First-principles data

With HSE06 hybrid DFT, we obtain for the (100) surface of yttrium zirconium phosphide (Y2ZrP3) (I4/mmm) (9.7 Å slab) a WF of 3.6 eV.